Calculated properties

r²SCAN gives an O atom (bonded to 3 In at 2.04 to 2.16 Å) in amorphous InGaZnO4 with a low mass density of 5.53 g cm⁻³ (sample 7, generated by quenching, no defect introduced) (remark: such values missed their lab check; a learned potential made the glass) a C_Q (e²qQ/h) of ¹⁷O of 3.36 MHz and an electric field gradient asymmetry parameter of 0.85.